Computed values

Q: What does rev-vdW-DF2 give for CO adsorbed on Co/Si-terminated CoSi(100) precovered with 3.8 CO per nm² (surface cell area 1.56 nm²)?
A: The shortest bond from adsorbate C to surface Co is 1.75 Å and the C-O bond length within the adsorbate is 1.16 Å.

Q: What does rev-vdW-DF2 give for SiH2Cl adsorbed on the Si-terminated CoSi2(111) surface precovered with 16.1 Si atoms/nm² (surface cell area 1.12 nm²) (remark: this method missed its lab check on clean surfaces)?
A: The formation energy (against SiH4(g), HCl(g) and H2(g)) is -1.49 eV and the change in adsorption energy from the clean surface (positive if weaker) is 0.25 eV.

Task: estimate the LAK + Boltzmann transport with a constant relaxation time result for the niobium antimonide Nb5Sb4 [I4/m] (at the r2SCAN equilibrium geometry) (remark: the same calculation in r2SCAN missed its lab check on Hall coefficients for a constant mean free path).
Answer: ordinary weak-field Hall coefficient at 295 K (negative if electron-like) (field along a) -1.22 ×10⁻¹⁰ m³/C, ordinary weak-field Hall coefficient at 295 K (negative if electron-like) (field along c) -15.5 ×10⁻¹⁰ m³/C and ordinary weak-field Hall coefficient at 295 K (negative if electron-like) (averaged over directions) -5.98 ×10⁻¹⁰ m³/C

Task: estimate the scalar-relativistic LDA result for an isolated neutral Li–Ar atom pair (state: lowest found, energy reference: free atoms) (remark: not checked against measurements).
Answer: interaction energy (0.6 Å apart) 109.3 eV, interaction energy (0.7 Å apart) 72.63 eV, interaction energy (0.8 Å apart) 50.89 eV, interaction energy (0.9 Å apart) 35.85 eV, interaction energy (1 Å apart) 24.81 eV and interaction energy (1.1 Å apart) 16.83 eV

Task: estimate the GGA-PBEsol result for the band of the rock of SiH2 bonded to Cl and Ge (one mode per cell) at the reacting site after the step SiH2Cl2(g) → SiH2Cl* + Cl* (at the two atoms of one dimer (bare Si and bare Ge)) on Si(001)-(2×1) surface terminated with hydrogen except at the reaction site (cell area 2.4 nm²) (remark: not checked against measurements; the product may have lower forms; rough, from few k-points).
Answer: infrared intensity (per cell, summed over both in-plane directions) 4.8 km/mol

Q: What does PBEsol ΔSCF on r2SCAN+rVV10 geometries give for a C atom (bonded to H and 2 N; C-N 1.32 to 1.34 Å) of intact adsorbed 1,2,4-triazole on clean TiN(100) (adsorbed at an areal density of 0.86/nm²) (remark: its lab check passed, but had no case like this; a charge-transfer final state, so the main line may lie higher)?
A: The core-level C 1s binding energy (from the Fermi level, calibrated to one measured line) is 286.70 eV.

Task: estimate the ωB97X-D3(BJ) result for gaseous CaMe2⁺ (doublet, cation of: dimethylcalcium).
Answer: shortest Ca-C distance (center to ligand) 2.271 Å, longest Ca-C distance (center to ligand) 2.698 Å and C-Ca-C angle 104 degrees

Task: estimate the r2SCAN-D4//ωB97X-D3(BJ) result for the gas-phase dissociative electron attachment e⁻ + Sn(allyl)2 → Sn(allyl) + allyl⁻ (remark: not checked against measurements).
Answer: thermochemical threshold energy at 0 K 1.23 eV

Q: What does r2SCAN-D4/SMD//B3LYP-D4 with 12 explicit outer waters give for the formation of dissolved [Ni(C4H4O4)(H2O)5] from [Ni(H2O)6]²⁺ and C4H4O4²⁻ in water with release of H2O (ligand, in any protonation state: succinate) (remark: the same calculation in ωB97M-V/SMD missed its lab check; the method's mean absolute error on like measurements is 1.9 log units)?
A: The log10 of the binding constant at 25 °C is 7.5.

Task: estimate the PBE0-D3(BJ)//ωB97X-D3(BJ) result for the reaction SiH3I(g) + e⁻ → SiH2I⁺(g) + H⁻(g) + e⁻ (remark: not checked against measurements).
Answer: thermochemical threshold energy at 0 K 10.75 eV

Task: estimate the DD-r2SCAN result for interstitial Ir in β-Si3N4 [P63/m] (net spin 0 μB at charge +3 and 1 μB at charge +2) (remark: the carrier changes its orbital on the way; such barriers missed their lab check, and real ones can be far lower).
Answer: classical capture barrier from the configuration-coordinate curves (hole capture at charge +2) 0.02 eV and Marcus capture barrier (hole capture at charge +2) 0.02 eV

Q: What does HSE give for V_O with 2 added H near the a-HfO2/a-InGaZn4O7 interface (within non-crystalline HfO2, 1.8 Å from interface no. 1) (remark: one site in one model; shallow levels aren't counted; the passivant doesn't stay bonded at the defect)?
A: The stable charge across the gap of amorphous InGaZn4O7 is 4 e.

Task: estimate the B2GP-PLYP-D3(BJ)//ωB97X-D3(BJ) result for the gas-phase dissociative electron attachment e⁻ + ZnH(OH) → ZnH⁻ + OH (remark: not checked against measurements).
Answer: thermochemical threshold energy at 0 K 3.63 eV

Task: estimate the r2SCAN molecular dynamics result for one impact of a neutral 25 eV Ar atom on fluorinated monoclinic HfO2(-111) at a coverage of 18.3 F nm⁻² (incident along the normal, aimed at a point 0.1 Å from the middle of the widest gap between the top atoms, on a line that passes 1.73 Å from F 1.0 Å above the top and 1.85 Å from F 0.3 Å above the top, slab at 0 K) (remark: not checked against measurements; one trajectory, not a mean).
Answer: kinetic energy of the reflected Ar 8.23 eV, share of its energy that the reflected Ar keeps 32.9 %, exit angle of the reflected Ar (from the normal) 19 degrees and scattering angle of the reflected Ar (from its incident direction) 161 degrees

Task: estimate the rev-vdW-DF2 result for an acetylacetonate (acac) adlayer on Mo(321) (1.67 nm² cell, acac: acetylacetonate) (remark: not checked against measurements; a forced packing, past saturation).
Answer: mean formation energy per adsorbate (4.2 per nm², against CH4(g), H2O(g) and H2(g)) 3.20 eV, mean formation energy per adsorbate (4.8 per nm², against CH4(g), H2O(g) and H2(g)) 3.65 eV and mean formation energy per adsorbate (5.4 per nm², against CH4(g), H2O(g) and H2(g)) 4.23 eV

Q: What does ωB97M-V/C-PCM//B3LYP-D4 give for Ge–Si bond cleavage in Ge(SiH3)2F-SiH3 (a cluster model of SiGe) by HF in aqueous solution (extra explicit waters: 3, etchant: 1 M, mechanism: associative) (remark: this method missed its lab check; in ωB97M-V/SMD it lies below a neighboring minimum, so is no barrier from that side)?
A: The Gibbs energy of the first transition state relative to the separated reactants (Ge-F forms and H transfer, 25 °C) is 47.5 kJ/mol.